Computed values

initially bare α-Al2O3(0001), after adsorbing 0.7 HF per nm², 1.37 nm² cell | r2SCAN+rVV10 (remark: from a provisional projection) | mean ICOHP of the intact Al–O back bonds before modification, for surface Al bonded to 1 F of the added atoms -6.94 eV | ⟨ICOHP⟩ of intact Al–O backbonds, after modification, surface Al with 1 added F -5.68 eV
the gas-phase dissociative ionization e⁻ + GaMe3(NMe3) → GaMe2(NMe3)⁺ + CH3 + 2 e⁻ | B2GP-PLYP-D3(BJ)//ωB97X-D3(BJ) (remark: not checked against measurements) | thermodynamic threshold energy at 0 K 7.96 eV